Simulation summary

[PBEsol on rescaled r²SCAN geometries (VASP)] silicon (Si) [P6_3/mmc], substitutional C on the Si site at the I3 (T2) (0001) stacking fault, q = 0 (remark: not checked against measurements): segregation energy (on the site nearest the fault plane, negative if bound) = -0.018 eV, segregation energy (on the lowest site near the fault, negative if bound) = -0.042 eV
[B3LYP-D4/C-PCM] second transition state in the aqueous cleavage of the Si-O bond of SiH-O at a corner of the cage Si4O6, whose other corners bear H (a cluster model of hydrogen silsesquioxane) by water (helped by H3PO4), 3 further explicit waters, etchant at 1 mol/L, associative path; at this point: Si-O forms: Si-O distance (bond to the leaving group) = 1.716 Å, magnitude of the imaginary frequency = 60 cm-1, Si-O distance (forming bond) = 2.926 Å, angle between the forming bond and the bond to the leaving group = 174 degrees
[r²SCAN+rVV10//rev-vdW-DF2] surface reaction O2(ad) → 2 O(ad) on Ru(10-15) with coadsorbed C2H5 (5.9 nm⁻²), periodic surface cell of 1.35 square nanometres (remark: the same calculation in rev-vdW-DF2 missed its lab check on clean surfaces' barriers; the layer has a lower arrangement that the search missed; the layer rearranges into a higher form than its reference, and a lower one may exist; the search may have missed a lower arrangement of the layer): energy of the transition state less that on the clean surface, both relative to the gas = 0.80 eV
[PBEsol ΔSCF on r²SCAN+rVV10 geometries] surface-hydroxylated m-ZrO2(-111) (4.5 OH_br/nm²), C atom (in C6H17N2OZr; bonded to 3 H and N; one of 2 alike) of the adsorbed product of the step O-Zr(NEtMe)3* + H2O → O-Zr(NEtMe)2(OH)* + HNEtMe (earlier: Zr(NEtMe)4 binds at O-H and loses NEtMe as HNEtMe), areal coverage of 0.75 per square nanometer (remark: not checked against measurements; the product may have lower forms): core-level C 1s binding-energy shift (relative to C bonded to 3 H and N in gaseous Zr(NEtMe)4) = -0.58 eV
[r²SCAN on r²SCAN+rVV10 geometries] gaseous iodomethane (CH3I), C atom (bonded to 3 H and I), free molecule: Bader charge of C (ground state) = -0.22 e, Bader charge of C (with the core hole, counting its charge) = -1.13 e
[HSE06] rutile SnO2 [P42/mnm], Gd on Sn's site (remark: a lower state may be missing; not checked against measurements): emission width at 300 K (electron capture at charge 0) = 0.67 eV
[r2SCAN] Al-site Cu at the [001] symmetric tilt Σ5 (310) boundary in the L1₂ intermetallic Al3Sc, area per solute atom of 1.06 nm² (remark: not checked against measurements): Rice-Wang change in the work of separation per solute atom (negative if embrittling) (solute at its most stable site on either fracture surface) = 0.38 eV, change in the work of separation per area (solute at its most stable site on either fracture surface) = 0.06 J/m², free-surface segregation energy from a substitutional site in bulk Al3Sc (negative if bound) (solute at its most stable site on either fracture surface) = -0.33 eV
[LAK on r²SCAN geometries] amorphous In-Ga-Zn-O (In:Ga:Zn = 1:3:6), In atom (bonded to 6 O; 3.62 Å from the defect) at an O vacancy (charge 0; the missing O was bonded to 4 Zn; nearest metals Zn at 1.6 Å, Zn at 1.7 Å, Zn at 1.8 Å, Zn at 1.9 Å and Zn at 2.7 Å) (remark: such values missed their lab check, which had only other elements; a learned potential made the glass): quadrupole coupling C_Q of ¹¹⁵In = -119 MHz
[rev-vdW-DF2] Mo(NH2)(HI)I* → Mo(NH2)I* + HI* on the Mo/N-terminated β-Mo2N(001) surface (remark: this method missed its lab check): activation barrier from the adsorbed reactant = 0.32 eV
[ωB97M-V//ωB97X-D3(BJ)] gas-phase dissociation PMe2(NHtBu)⁺ → PMe2⁺ + NHtBu (remark: not checked against measurements): dissociation energy at 0 K = 3.83 eV
[BEEF-vdW on rescaled rev-vdW-DF2 geometries] Ru-doped Mo(100) (one substitutional Ru in the topmost layer) (remark: the same calculation in rev-vdW-DF2 missed its lab check on pure metals): substitution energy (Ru taken from solid Ru, Mo returned to solid Mo) = -0.49 eV, segregation energy (from the like site 4.6 Å deep, negative if this site is favored) = -0.87 eV
[PBEsol] V adatom on the Si/V-terminated C40-VSi2(11-20) surface, lowest-energy termination, no surface reconstruction (remark: not checked against measurements; its lowest form is V on Si's site plus Si adatom; may include the magnetism of the slab's underside; uses lower magnetic states in which it wasn't relaxed; this ideal face wouldn't be stable in equilibrium): effective formation energy (against the bulk, stoichiometric crystal at 300 °C) = 1.31 eV
[PBEsol on r²SCAN+rVV10 geometries] free-standing (010) slab of polar orthorhombic (Pca21) Hf0.5Zr0.5O2 with 6 cation layers, polar along c, Hf and Zr ordered in alternate layers, after adsorption of 1 H2O on each face of the 27 Å² cell (remark: the same calculation in r2SCAN+rVV10 missed its lab check): surface energy (mean of both faces, relative to the crystal and free H2O at 0 K) = 0.70 J/m², energy change from the bare film (per H2O taken up, negative if favorable) = -1.828 eV
[r2SCAN] amorphous In-Ga-Zn oxide (In:Ga:Zn = 5:1:6), In atom (bonded to 5 O; to 6 O without the defect; 2.26 Å from the defect) at an O vacancy (charge +2; the missing O was bonded to 1 In and 3 Zn; nearest metals Zn at 2.0 Å, In at 2.3 Å, Zn at 2.4 Å, Zn at 2.5 Å and In at 3.6 Å) (remark: not checked against measurements; a learned potential made the glass; without the cell's charged background, about 0.2 eV higher per unit of positive charge; with the core hole its sign may differ): initial-state In 1s binding-energy shift (relative to its element's mean in the defect-free film) = 0.26 eV, initial-state In 1s binding-energy shift (relative to the same atom without the defect) = 0.67 eV
[B3LYP-D4/C-PCM] the second transition state in the aqueous cleavage of the Si-O bond of Si(OH)3-OB(OH)3⁻ (a cluster model of borosilicate glass) by F⁻, 3 further explicit waters, etchant at 1 mol/L, associative path; at this point: H transfer (remark: continuum solvation is poor at so high a charge): Si-O distance (bond to the leaving group) = 1.862 Å, magnitude of the imaginary frequency = 368 cm-1
[r²SCAN ΔSCF on r²SCAN+rVV10 geometries] bare Cu(111), C atom (in C6H16NSi; bonded to 3 H and C; one of 4 alike) of reacted SiH3(NiPr2) (split into C6H16NSi (on Cu) and H (on Cu)), coverage 1.14 per nm² (remark: its lab check passed, but had no case like this; other products may be lower; the hole is probably overscreened in this small cell; a charge-transfer final state, so the main line may lie higher): core-level C 1s binding energy (from the Fermi level, calibrated to one measured line) = 285.36 eV